Calculated properties

When Mn2Ni2Co (Cm) is calculated with PBEsol+DMFT, the long-time d-shell moment in the paramagnet (maximum over sites) is 0.786 μ_B, the max. instantaneous d moment is 2.205 μ_B and the quasiparticle mass enhancement 1/Z is 1.881.

When Ti2MnFeRh2Al2 (P-4m2) is calculated with PBEsol+DMFT, the long-time d-shell moment in the paramagnet (maximum over sites) is 1.176 μ_B and the max. instantaneous d moment is 2.135 μ_B.

We ran PBEsol+DMFT on Ru_{Ge} (6-fold site) in Ge3N4 (I41/amd) (1 in every 12 substituted) and found that its long-time d-shell moment in the paramagnet (maximum over sites) is 1.614 μ_B and its max. instantaneous d moment is 2.039 μ_B.

When neutral V_{C} in β-NiC2O4 (supercell size: 28 atoms) is calculated with PBEsol+DMFT (remark: not the ground state), the long-time d-shell moment in the paramagnet (maximum over sites) is 1.893 μ_B and the max. instantaneous d moment is 1.923 μ_B.